DFT results

Crystal  Symmetry  Theory  DOS within ~0.4 eV of E_F [states/eV per atom]
CsW3O9  P6/mmm  PBE  0.128